Simulation summary

Task: estimate the r²SCAN result for SrAu9Zn2 (space group I4_1/amd).
Answer: V/N 18.9 A^3/atom

Q: What does r2SCAN+rVV10 give for a La2HgSb4(112) slab (space group P-4m2)?
A: The surface energy σ is 0.75 J/m2.